Sc₂ZrNi₄Si₄ [Immm]
functional: DFT (r2SCAN)
ε2^inter(3 eV): 14
ε2^inter(5 eV): 11